Simulation summary

- rhombohedral In2Ga2As3Sb (space group R3m): PET-OMAD-S (machine-learned potential) Voigt–Reuss–Hill shear modulus 27.06 GPa, Young's modulus E in the Hill approximation 69.43 GPa, C11 93.88 GPa, C12 34.27 GPa, C13 29.63 GPa, C33 104.7 GPa
- cubic PtCu3 (space group Pm-3m), +3% [110] uniaxial strain, lateral dimensions fixed: HSE (remark: without LO-TO splitting) highest-frequency Γ mode without LO–TO splitting 213 cm⁻¹
- ScInN2 (space group P4/nmm): r²SCAN (remark: without LO-TO splitting) highest-frequency Γ mode without LO–TO splitting 604 cm⁻¹
- rhombohedral SrVF6 (space group R-3m), +2% (11-20) biaxial strain, out-of-plane dimension fixed: HSE magnetic moment per atom 0.12 Bohr magnetons per atom
- InCu2SiS4 (space group I-42m): r²SCAN ρ 4.181 g cm⁻³, mean nearest-neighbour distance 2.256 Å, unit-cell edge length a 5.732 Å, length of lattice vector c 9.628 Å, mean distance between the indium site and the 4 closest atoms 2.699 Å
- orthorhombic SiGe (space group Pnnm): GGA-PBEsol polycrystalline transverse sound velocity 3.781 km s⁻¹, θ_D from the mean sound velocity 449.7 K
- tetragonal CaRu2As2 (space group I4/mmm): HSE (remark: doubtful: it includes the strain energy of another functional's geometry) formation enthalpy -0.81 eV/atom
- tetragonal NbVAu2 (space group P4/mmm), under biaxial strain of +0.75% in the (110) plane: GGA-PBEsol lowest q = 0 optical phonon frequency ν_opt (minus sign if imaginary) 81.58 cm⁻¹